Computed values

r²SCAN+rVV10 predicts that Ta3TeIBr6 (P3m1, No. 156) has a formation enthalpy of -0.91 eV/atom. DFT-r2SCAN predicts that the random-alloy phase of Cu2HgGe0.6Sn0.4S4 (I-42m, No. 121) has a formation enthalpy of -0.38 eV/atom.